Computed values

1. Hg₄Mg₃Se₂Te₅ in R3m: r2SCAN volume 32.6 Å³/atom
2. W₂IrCo₂Si₄ (tungsten iridium cobalt silicide) in P3m1: optB86b-vdW density of states within about 0.2 eV of the Fermi level 0.596 states/eV per atom